- PbLa₃VO₈ (Cmcm, orthorhombic): DFT-r2SCAN highest polar LO phonon frequency 874 1/cm
- BaTi₂F₁₀ (C2/c, monoclinic): DFT-r2SCAN highest polar LO phonon frequency 740 1/cm
- C₁₆H₁₂Cl₂CoN₈ (P1̄, triclinic): r2SCAN+rVV10 and HSE06 highest polar LO phonon frequency 3198 1/cm
- KBaAsO₄ (Pnma, orthorhombic): DFT-r2SCAN (remark: has imaginary modes) highest polar LO phonon frequency 871 1/cm
- LiB₁₃C₂ (Imma, orthorhombic): DFT-r2SCAN highest polar LO phonon frequency 1720 1/cm
- Hg2Ni2OF6 (Fd-3m): r2SCAN+U and HSE06 highest polar LO phonon frequency 511 1/cm
- In₂Se₂S (C2/m, monoclinic): r2SCAN and r2SCAN+rVV10 highest polar LO phonon frequency 331 1/cm
- MnInBr₃ (Pnma, orthorhombic): r2SCAN+U+rVV10 and PBEsol+U highest polar LO phonon frequency 213 1/cm
- NaZnAs (P4/nmm, tetragonal): DFT-r2SCAN highest polar LO phonon frequency 237 1/cm
- zircon-type YAsO4 (I41/amd): DFT-r2SCAN highest polar LO phonon frequency 936 1/cm
- LaTaO₄ (I4₁/a, tetragonal): DFT-r2SCAN highest polar LO phonon frequency 806 1/cm
- orthorhombic β-NaVO(PO₄): r2SCAN+U and HSE06 highest polar LO phonon frequency 1179 1/cm